{"formula": "calcium cobalt silicide CaCoSi", "sg": "P4/nmm", "case": "Co-site Rh (Rh_Co), 1 out of 8", "xc": "PET-OMat-S (machine-learned potential)", "energy of substitution [eV]": -0.89}
{"formula": "zirconium monotelluride", "sg": "P-6m2", "xc": "PBEsol", "average DOS within approximately ±0.4 eV of the Fermi level [states/eV per atom]": 0.258, "Voigt–Reuss–Hill shear modulus [GPa]": 62.71, "Young's modulus (Voigt–Reuss–Hill average) [GPa]": 157.0, "stiffness matrix element C11 [GPa]": 144.2, "stiffness matrix element C12 [GPa]": 63.27, "stiffness matrix element C13 [GPa]": 89.35}
{"formula": "Bi3SbS2Se2Te2", "sg": "Pm", "xc": "PBEsol+D3", "remark": "doubtful: it includes the strain energy of another functional's geometry", "energy relative to the composition-weighted average of Sb2SSeTe and Bi2SSeTe in their Pm forms [meV atom⁻¹]": -1.539}
{"formula": "Hf6CuTe2", "sg": "P-62m", "case": "(10-10) surface, 6.5 Å film", "xc": "r2SCAN", "vacuum work function [eV]": 3.69}
{"formula": "chalcopyrite zinc silicon nitride", "case": "Zn-site Al (Al_Zn), 1 out of 8", "xc": "HSE06", "remark": "doubtful: it includes the strain energy of another functional's geometry", "energy of substitution [eV]": 0.62}
{"formula": "In2AlAs2Sb", "sg": "Cm", "xc": "PBEsol", "softest optical mode frequency at q = 0 (negative if unstable) [cm⁻¹]": 44.59}
{"formula": "Y8Sb3Te4", "sg": "C2/m", "case": "Te-site S (S_Te) (site 3 of 3), 1 out of 8", "xc": "PET-MAD-S 1.6 (machine-learned potential)", "energy of substitution [eV]": -1.24}
{"formula": "intermetallic Sr3Pd7In2", "sg": "R-3m", "case": "Sr-site Ba (Ba_Sr) (20-fold site), 1 out of 12", "xc": "MACE-MPA-0 (machine-learned potential)", "energy of substitution [eV]": 0.23}
{"formula": "Sc4AlInN6", "sg": "Cmmm", "xc": "r2SCAN", "remark": "doubtful", "effective mass of electrons [m_0]": 0.31}
{"formula": "TaMoRuCo4Rh", "sg": "Amm2", "xc": "PBEsol", "formation enthalpy [eV per atom]": -0.21}
{"formula": "intermetallic MgTiFe4", "sg": "F-43m", "case": "Mg-site Ag (Ag_Mg), 1 out of 4", "xc": "PBEsol", "remark": "doubtful", "energy of substitution [eV]": 0.59}
{"formula": "intermetallic Ti3Ir2In3", "sg": "P-62m", "xc": "r2SCAN+SOC", "remark": "doubtful: it includes the strain energy of another functional's geometry", "formation enthalpy [eV per atom]": -0.62}